{"formula": "Fe substituting for Ti with an associated O vacancy at the (100) 180° domain wall in the tetragonal phase of BaTiO3", "case": "with a and b clamped to SrTiO3, charge +1, defect at (0.5, 0.5, 0.5) and (0.5, 0, 0.5) of the non-polar parent's cell, one defect per 65 Å² of wall", "xc": "LDA on r2SCAN+rVV10 geometries", "remark": "not checked against measurements; uncorrected for its images' field, which can attract the wall", "domain-wall binding energy of the defect (positive = bound) [eV]": 0.005, "absolute difference in defect energy between the two domains [eV]": 0.000}
{"formula": "Sc in place of Zr at the 180° domain wall on (010) in polar orthorhombic (Pca21) ZrO2", "case": "with the tetragonal pattern reversed and the polar layers in register, which is locally Pbca, charge -1, defect at (0, 0, 0) of the non-polar parent's cell, one defect per 54 Å² of wall", "xc": "r2SCAN on r2SCAN+rVV10 geometries", "remark": "not checked against measurements; uncorrected for its images' field, which can attract the wall", "domain-wall binding energy of the defect (positive = bound) [eV]": 0.023, "absolute difference in defect energy between the two domains [eV]": 0.000}
{"formula": "polar orthorhombic Pca2₁ Hf0.5Zr0.5O2 with La on an Hf site paired with a vacant O site at the 180° domain wall on (010)", "case": "with the tetragonal pattern reversed and the polar layers in register, which is locally Pbca, cations ordered in planes that alternate along c, charge +1, defect at (0, 0, 0) and (0.25, -0.25, 0.25) of the non-polar parent's cell, 3-fold O site, one defect per 53 Å² of wall", "xc": "LDA on r2SCAN+rVV10 geometries", "remark": "not checked against measurements; the defect's form is only metastable; a lower form, in which an atom hops or much of the host moves, isn't counted; uncorrected for its images' field, which can attract the wall", "domain-wall binding energy of the defect (positive = bound) [eV]": 0.065}
{"formula": "substitutional Mg_Hf defect at the (100) 180° domain wall of Pca2_1 Hf0.5Zr0.5O2", "case": "with the tetragonal pattern reversed and the polar layers in register, cations ordered in planes that alternate along c, charge -2, defect at (0, 0, 0) of the non-polar parent's cell, one defect per 51 Å² of wall", "xc": "r2SCAN on r2SCAN+rVV10 geometries", "remark": "not checked against measurements; the wall slides freely from some places; uncorrected for its images' field, which can attract the wall", "domain-wall binding energy of the defect (positive = bound) [eV]": 0.257}
{"formula": "Yb substituting for Ga at the 180° domain wall on (21-30) in wurtzite GaN", "case": "an IDB* with a kink every 2½ cells, whose step moves those kinks, charge 0, one defect per 87 Å² of wall", "xc": "HSE06 on r2SCAN+rVV10 geometries", "remark": "not checked against measurements", "domain-wall binding energy of the defect (positive = bound) [eV]": 0.110, "absolute difference in defect energy between the two domains [eV]": 0.000}
{"formula": "F_O at the 180° domain wall parallel to (100) in the tetragonal phase of BaTiO3", "case": "with a and b clamped to SrTiO3, charge +1, defect at (0.5, 0.5, 0) of the non-polar parent's cell, one defect per 65 Å² of wall", "xc": "r2SCAN on r2SCAN+rVV10 geometries", "remark": "not checked against measurements; the defect partly reverses its neighbours; uncorrected for its images' field, which can attract the wall", "domain-wall binding energy of the defect (positive = bound) [eV]": 0.031, "absolute difference in defect energy between the two domains [eV]": 0.000}
{"formula": "substitutional Ce_Hf defect at the (100) 180° domain wall of Pca2_1 HfO2", "case": "with the tetragonal pattern reversed and the polar layers in register, charge 0, defect at (0, 0, 0) of the non-polar parent's cell, one defect per 51 Å² of wall", "xc": "LDA on r2SCAN+rVV10 geometries", "remark": "not checked against measurements", "domain-wall binding energy of the defect (positive = bound) [eV]": 0.256, "absolute difference in defect energy between the two domains [eV]": 0.002}
{"formula": "O vacancy at the 180° domain wall on (11-20) in wurtzite ZnO", "case": "the armchair inversion boundary, charge 0, one defect per 116 Å² of wall", "xc": "r2SCAN+rVV10", "remark": "not checked against measurements", "domain-wall binding energy of the defect (positive = bound) [eV]": 0.097, "absolute difference in defect energy between the two domains [eV]": 0.000}
{"formula": "Mg substituting for Ti with an associated O vacancy at the (100) 180° domain wall in the tetragonal phase of BaTiO3", "case": "with a and b clamped to SrTiO3, charge 0, defect at (0.5, 0.5, 0.5) and (0.5, 0.5, 0) of the non-polar parent's cell, one defect per 65 Å² of wall", "xc": "HSE06 on r2SCAN+rVV10 geometries", "remark": "not checked against measurements; the defect partly reverses its neighbours", "domain-wall binding energy of the defect (positive = bound) [eV]": 0.021, "absolute difference in defect energy between the two domains [eV]": 0.044}
{"formula": "Ca substituting for Zn at the 180° domain wall on (21-30) in wurtzite ZnO", "case": "an IDB* with a kink every 2½ cells, whose step moves those kinks, charge 0, one defect per 89 Å² of wall", "xc": "HSE06 on r2SCAN+rVV10 geometries", "remark": "not checked against measurements", "domain-wall binding energy of the defect (positive = bound) [eV]": 0.062, "absolute difference in defect energy between the two domains [eV]": 0.000}
{"formula": "P in place of Hf at the 180° domain wall on (010) in polar orthorhombic (Pca21) Hf0.5Zr0.5O2", "case": "with the tetragonal pattern reversed and the polar layers in register, which is locally Pbca, cations ordered in planes that alternate along c, charge +1, defect at (0, 0, 0) of the non-polar parent's cell, one defect per 53 Å² of wall", "xc": "PBEsol on r2SCAN+rVV10 geometries", "remark": "not checked against measurements; the defect partly reverses its neighbours; uncorrected for its images' field, which can attract the wall", "domain-wall binding energy of the defect (positive = bound) [eV]": -0.036, "absolute difference in defect energy between the two domains [eV]": 0.000}